wurtzite GaN (space group P63mc), In on Ga's site next to a vacancy of Ga, charge -2, spin 1/2, about Cs symmetry, nucleus: Ga with 4 N at 1.90 to 1.97 Å, 1.9 Å from the atom with the most spin, mean of 2 alike by PBEsol on HSE06 geometries -> ⁶⁹Ga nuclear quadrupole coupling eQV_zz/h 16.2 MHz, Voronoi atomic spin population ρ -0.002 electrons